Q: What does r²SCAN ΔSCF on r²SCAN+rVV10 geometries give for a surface Hf atom (bonded to 5 O, and to O of the adsorbate; 1.3 Å below the adsorbate-free surface's top heavy atom) beside intact adsorbed Mo(CO)6 on bare (001) surface of monoclinic HfO<sub>2</sub> (adsorption density 0.95 nm⁻²) (remark: its lab check passed, but had no case like this; the surface is metastable, as it has a lower form; its calibration, in a metal, may not carry over; a bond of the surface opens; less sure for a transition metal in a compound)?
A: The core-level Hf 4f7/2 binding energy (from the vacuum level of the adsorbate-free surface, calibrated to one measured line) is 22.02 eV.